| formula | space group | method | result |
|---|---|---|---|
| monoclinic CuPd | C2/m | PBEsol | density of states N(E) averaged over approximately EF ± 0.2 eV 0.594 states/eV per atom; average vF 3.993 10⁵ m/s |
| TaWMo2As4 | Pmm2 | vdW-DF-cx | density of states N(E) averaged over approximately EF ± 0.2 eV 0.527 states/eV per atom |